## CaGaIn (P63/mmc)
SevenNet-l3i5 (machine-learned potential) results
single-crystal elastic constant C44: 14.91 GPa
Poisson's ratio from the Hill-averaged bulk and shear moduli: 0.365
longitudinal sound speed in the polycrystalline material: 3.315 km/s
polycrystalline shear wave velocity: 1.530 km/s
Debye temperature from elastic constants: 175.1 K

## Ti<sub>2</sub>CoPd (P4/mmm)
EAM (force field) results
single-crystal elastic constant C44: 79.52 GPa
Poisson's ratio from the Hill-averaged bulk and shear moduli: 0.377
longitudinal sound speed in the polycrystalline material: 5.117 km/s
polycrystalline shear wave velocity: 2.276 km/s
Debye temperature from elastic constants: 307.4 K